Formula	Symmetry	System	Method	Remark	Result
AlSb	#216	undissociated screw dislocation, Burgers vector 1/2⟨110⟩, line along ⟨110⟩, core structure: glide set, reconstructed with a double period, dipole array with cores 21 Å apart	r2SCAN	this method missed its lab check; the lowest core is split in two, so its energy depends on the cell	core energy above that of the lowest structure in r2SCAN 0.039 eV/Å
Ge	Fd-3m	perfect screw dislocation, Burgers vector 1/2⟨110⟩, line along ⟨110⟩, core structure: glide set, reconstructed with a double period, dipole array with cores 20 Å apart	r2SCAN	this method missed its lab check; the lowest core is split in two, so its energy depends on the cell	core energy above that of the lowest structure in r2SCAN 0.057 eV/Å
GaP	#216	intrinsic Frank partial, Burgers vector 1/3⟨111⟩, line along ⟨110⟩, fault plane (111), core structure: 5/7 ring, with every atom fourfold, dipole array with cores 16 Å apart	HSE06 on r²SCAN geometries	the same calculation in r2SCAN missed its lab check; the cell has little or no gap, so it may not be converged; the structures' cores lie at unlike spacings	core energy above that of the lowest structure in r2SCAN (mean of the Ga and P cores) 0.200 eV/Å
Si	#227	intrinsic Frank partial, Burgers vector 1/3⟨111⟩, line along ⟨110⟩, fault plane (111), core structure: 5/7 ring, with every atom fourfold, dipole array with cores 16 Å apart	dielectric-dependent r²SCAN hybrid on r²SCAN geometries	the same calculation in r2SCAN missed its lab check; the structures' cores lie at unlike spacings	core energy above that of the lowest structure in r2SCAN 0.074 eV/Å
GaAs	#216	perfect dislocation of 60° character, Burgers vector 1/2⟨110⟩, line along ⟨110⟩, glide plane (111), core structure: Ga core: glide set, with a 5/7 ring and a single period; As core: glide set, with a 5/7 ring and its core atoms paired along the line, dipole array with cores 20 Å apart	r2SCAN	this method missed its lab check	core energy above that of the lowest structure in r2SCAN (mean of the As and Ga cores) 0.024 eV/Å